First-principles data

Q: What does PBEsol give for the (100) surface of TiWO4 [I-4m2] (5.8 Å film)?
A: The N(E) within ~0.2 eV of E_F is 0.505 states/eV per atom.

Task: estimate the PBEsol result for a (11-20)-oriented MoP2Zr surface [P-6m2] (4.9 Å thick film).
Answer: mean distance to the closest neighbouring atom 2.447 Å, slab thickness between the outermost nuclei 3.451 Å and min. internuclear distance 2.275 Å

Task: estimate the PET-OMAD-S (machine-learned potential) result for a (1 0 0)-oriented tetragonal Al3Zr surface (6.0 Å thick film).
Answer: specific surface energy 1.73 J m⁻²

Task: estimate the rev-vdW-DF2 result for a free-standing 2D crystal of CrS3Sb [P3m1] (1 monolayer).
Answer: ΔH_f -0.31 eV/atom